Computed values

compound  symmetry  case  functional  remark  defect formation energy [eV]
YCo₂Si₂  #139  Co_Si⁰ center, 25-atom supercell, elemental reference states  PBEsol  -  2.44
FeMoO₄  #216  Mo_Fe⁰ center, 24-atom supercell, elemental reference states  PBEsol  -  1.03
CaHe₂ZrF₆  #225  V_Ca⁰ center, 40-atom supercell, elemental reference states  r²SCAN+D3(BJ)-ATM  doubtful: the cell's symmetry or starting geometry may have kept it from a lower structure  16.84
La₂Ni₃Ga₂  #11  V_Ni⁰ center (6-fold site), 28-atom supercell, elemental reference states  HSE06  doubtful: it includes the strain energy of another functional's geometry  1.00
Sc₂AsSe  #123  V_Se⁰ center, 32-atom supercell, elemental reference states  PBEsol  -  3.91
ScTeS  Cmcm  neutral Sc vacancy, 36-atom cell, from the pure elements  optPBE-vdW  doubtful: it includes the strain energy of another functional's geometry  3.76
In₄AlAs₅  #8  Al_In⁰ center (site 1 of 2), 30-atom supercell, elemental reference states  PBEsol+D3(BJ)  doubtful: it includes the strain energy of another functional's geometry  -0.35
Mg15Sb  P-6m2  neutral Mg vacancy (site 5 of 5), 48-atom cell, Sb-rich  PET-OMat-S (machine-learned potential)  -  0.57
Pt₃NiAl₅  #156  Niᵢ⁰ center, 36-atom supercell, elemental reference states  PET-OMat-S (machine-learned potential)  -  -1.16
YNb₂Fe₂  #139  Nb_Fe⁰ center, 25-atom supercell, elemental reference states  r²SCAN+rVV10  -  1.36
Zr₆RhAl₂  #189  Hᵢ⁰ center, 27-atom supercell, elemental reference states  vdW-DF3-opt2  doubtful: it includes the strain energy of another functional's geometry  -0.78
Mg₆Ga₅Al  #71  V_Ga⁰ center (site 1 of 3), 36-atom supercell, elemental reference states  MACE-MPA-0 (machine-learned potential)  -  0.59
Ba3Sc2TaO9  P-3m1  neutral Ta interstitial, 30-atom cell, from the pure elements  WC  doubtful: it includes the strain energy of another functional's geometry  1.29
HfZr₂Rh₂NiAl₃  #8  Hf_Rh⁰ center, 27-atom supercell, elemental reference states  r²SCAN+SOC  doubtful: it includes the strain energy of another functional's geometry  3.66
TiMnRuSi  #216  Ru_Ti⁰ center, 32-atom supercell, elemental reference states  r2SCAN  -  1.94
Hf₂Zr₃C₂N₃  #8  V_N⁰ center (site 2 of 3), 30-atom supercell, elemental reference states  r2SCAN  doubtful  3.67
Au₅Ag₄Zn₄  #2  Au_Ag⁰ center, 26-atom supercell, elemental reference states  PET-OMat-S (machine-learned potential)  -  -0.15
HfTa₃Nb₂N₆  #156  V_Nb⁰ center (site 2 of 2), 48-atom supercell, elemental reference states  r2SCAN  -  2.41
CaCo₄P₂  #136  V_P⁰ center, 28-atom supercell, elemental reference states  PBEsol  -  4.32
LaNb₂Al₄  #139  La_Nb⁰ center, 28-atom supercell, elemental reference states  PBEsol  -  1.16
Ca₃UO₆  #148  V_U⁰ center (site 1 of 2), 40-atom supercell, elemental reference states  PBEsol  -  21.01
Y₄FeGa₁₂  #229  Yᵢ⁰ center, 34-atom supercell, elemental reference states  HSE06  doubtful: it includes the strain energy of another functional's geometry  3.37
Hf₄AuSnN₂  #187  Hf_Au⁰ center, 32-atom supercell, elemental reference states  r2SCAN  -  1.62
Ca₂HfPt₄Ga₃  #115  V_Pt⁰ center (site 1 of 3), 30-atom supercell, elemental reference states  PET-OMat-S (machine-learned potential)  -  1.81